Formula	Symmetry	Theory	Heat of formation [eV atom⁻¹]
Hf₅TaRu₆	Immm	PBEsol	-0.68